Computed values

## MoTiSi2C4 (No. 156)
r2SCAN meta-GGA results
lowest optical phonon at the zone centre (negative if imaginary): 106.4 cm⁻¹

## ZnMn3S2Te2 (No. 6)
r2SCAN meta-GGA results
mean electron mass: 1.43 electron masses

## aluminum arsenide (AlAs) (No. 129)
rev-vdW-DF2 results
remark: doubtful: the gap is so narrow that the bands may be crossed or inverted
calculated band gap: 0.03 eV
experimental value: AlAs (F-43m): band gap = 2.16 eV (298 K)

## FeIn2 intermetallic (No. 69)
DFT-LDA results
remark: not the ground state; doubtful: it includes the strain energy of another functional's geometry
energy of formation: 0.10 eV per atom

## dysprosium platinum bismuth antimonide (Dy4Pt4BiSb3) (No. 215)
DFT (PBEsol) results
net moment: 1.62 μB per atom

## Lu2SiS (No. 166), at the lattice parameters of Sc2SiS
HSE06 hybrid DFT results
density of states within about 0.2 eV of the Fermi level: 0.245 states/eV per atom
mean Fermi velocity: 5.722 10⁵ m/s

## TiMoGe2Si2 (Amm2)
r2SCAN meta-GGA results
density of states within about 0.2 eV of the Fermi level: 0.393 states/eV per atom

## Zr2HfSe3Te3 (No. 156)
HSE06+D3(BJ) results
calculated band gap: 0.00 eV

## SrO2 (Cmcm), on the lattice of CaO2
MACE-MPA-0+D3(BJ) (machine-learned potential) results
lowest optical phonon at the zone centre (negative if imaginary): 105.3 cm⁻¹

## ScAuAg2 (P4mm)
DFT (PBEsol) results
volume: 17.8 Å³ per atom

## SrCuIn intermetallic (No. 12)
HSE06 hybrid DFT results
calculated band gap: 0.00 eV

## TiRuAl2 intermetallic (No. 216), +2.4% (001) biaxial strain
PBE0 results
calculated band gap: 1.67 eV

## Cu2HgBrCl2I (P1), -0.8% biaxial strain in the (001) plane
GFN1-xTB (tight binding) results
energy relative to the unstrained cell: 0.354 meV/atom
mean in-plane stress, positive in tension: -0.216 GPa

## TaV3Mo4 intermetallic (No. 47)
PET-OMat-S (machine-learned potential) results
volume: 15.1 Å³ per atom

## cadmium zinc indium oxide (CdZn2In2O6) (No. 160), at 2.5 gigapascals
HSE06 hybrid DFT results
calculated band gap: 2.10 eV

## TaMoRuPt intermetallic (No. 40)
r2SCAN+SOC results
energy of formation: -0.20 eV per atom